DFT (r2SCAN) gives full-Heusler Co2GeMn a net magnetization of 1.25 μB/atom. In the lab, it shows a saturation moment per atom of 1.21 μB (L2_1).
anisotropic Eliashberg theory in r²SCAN gives C3Sc2V2 (space group C2/m, no. 12) a Tc (anisotropic Eliashberg, r2SCAN) of 0.5 K.
r²SCAN+rVV10 gives AgPS3 (space group C2/m) a calculated Eg of 1.58 eV.
DFT (r2SCAN) predicts that silicon monoselenide (SiSe) (space group Cmc21, no. 36) has a net magnetization of 0.00 μB/atom.
DFT (r2SCAN) gives Fe3GaZr2 (space group P63/mmc, no. 194) a modulus of rigidity of 76 GPa and an elastic modulus (E) of 191 GPa.
r²SCAN+U gives As2MnO6 (space group P-31m, no. 162) a density of 5.29 g cm⁻³ and an energy above the convex hull of competing phases of -57 meV per atom.
DFT-PBEsol predicts that Ge2La3Ni2 (space group Immm, no. 71) has a mean atomic volume of 22.8 Å³/atom.
DFT (r2SCAN) gives Co3Pt2 (space group Fdd2, no. 43) a density of 14.51 g cm⁻³, an energy above the convex hull of competing phases of 99 meV per atom, a cohesion energy of 5.14 eV/atom and a N(EF) of 0.78 per eV per atom.
DFT (r2SCAN) gives the (110) surface of pyrochlore Y2Hf2O7 (space group Fd-3m) an E_vac − E_VBM of 5.83 eV.
DFT (r2SCAN) gives HfN6Ta3 (space group P21/m, no. 11) a mean atomic volume of 10.2 Å³/atom.
DFT (r2SCAN) predicts that Zn2TeO5 (space group C2/c) has a net magnetization of 0.00 μB/atom.
r²SCAN+DMFT at 600 K with a fixed double counting, paramagnetic gives Y3Ni2Si2 (space group Pbcm) (double counting: fixed, bands: r2scan, kelvin: 600) a DMFT bandgap Eg in the PM phase of 0.0 eV, a m*/m_band (DMFT) of 1.06, a Sommerfeld coefficient γ per formula unit from DMFT of 14.5 mJ/(mol K²), a maximum single-axis long-lived local moment of the paramagnetic phase from DMFT of 0.05 Bohr magnetons and a largest DMFT instantaneous local moment m_inst along the spin quantisation axis of 0.97 Bohr magnetons.